Computed values

- Ba0.5Pb0.5Zr0.25Hf0.75O3/SrZrO3 heterojunction, pseudomorphic on Ba0.5Pb0.5Zr0.25Hf0.75O3(001): a dielectric-dependent hybrid + spin-orbit coupling (remark: this method failed a lab check: barrier for electrons) barrier height for electrons going from the first layer to the second layer 0.713 eV
- β-Ga2O3/β-Al0.75In0.25GaO3 heterojunction, pseudomorphic on β-Al0.25Ga1.75O3(−201): a dielectric-dependent hybrid + spin-orbit coupling barrier height for electrons going from the first layer to the second layer 0.518 eV, theoretical band gap of the first layer 5.12 eV, theoretical band gap of the second layer 5.57 eV
- In0.3125Ga0.6875As/GaAs0.875Sb0.125 heterojunction, pseudomorphic on GaAs(001): HSE06 + spin-orbit coupling barrier height for electrons going from the first layer to the second layer 0.254 eV, barrier height for holes going from the first layer to the second layer -0.0757 eV, theoretical band gap of the first layer 0.878 eV, theoretical band gap of the second layer 1.06 eV
- Al0.6875Ga0.3125As0.5625P0.4375/AlP heterojunction, pseudomorphic on GaP(110): HSE06 + spin-orbit coupling barrier height for electrons going from the first layer to the second layer -0.127 eV, barrier height for holes going from the first layer to the second layer 0.672 eV, theoretical band gap of the first layer 1.65 eV, theoretical band gap of the second layer 2.19 eV
- In0.625Al0.375Sb/In0.5Al0.25Ga0.25As0.125Sb0.875 heterojunction, pseudomorphic on In0.5Al0.5Sb(001): HSE06 + spin-orbit coupling barrier height for electrons going from the first layer to the second layer -0.311 eV, barrier height for holes going from the first layer to the second layer -0.0272 eV, theoretical band gap of the first layer 0.776 eV, theoretical band gap of the second layer 0.438 eV
- GaSb/In0.75Al0.25As0.4375Sb0.5625 on GaSb(001): HSE06 + spin-orbit coupling barrier height for electrons going from the first layer to the second layer -0.308 eV, barrier height for holes going from the first layer to the second layer 0.216 eV, theoretical band gap of the first layer 0.589 eV, theoretical band gap of the second layer 0.497 eV
- In0.25Ga0.75As/Al0.1875Ga0.8125As heterojunction, pseudomorphic on GaAs(001): HSE06 + spin-orbit coupling barrier height for electrons going from the first layer to the second layer 0.365 eV, barrier height for holes going from the first layer to the second layer 0.219 eV, theoretical band gap of the first layer 0.950 eV, theoretical band gap of the second layer 1.53 eV
- Ge/Si heterojunction, pseudomorphic on Si0.375Ge0.625(001): HSE06 + spin-orbit coupling barrier height for electrons going from the first layer to the second layer -0.702 eV, barrier height for holes going from the first layer to the second layer 0.719 eV, theoretical band gap of the first layer 0.695 eV, theoretical band gap of the second layer 0.711 eV [expt.: the interface of Ge with Si (amorphous): conduction band offset 0.5 eV (Si's edge is the higher, film, a-Si/a-Ge, from optical gaps and measured zero valence offset); the interface of Si with Ge: valence band offset 0.17 eV (Ge's edge is the higher, (100) face, pseudomorphic, strained Si on Ge substrate; derived using calculated deformation potentials, core-level photoemission)]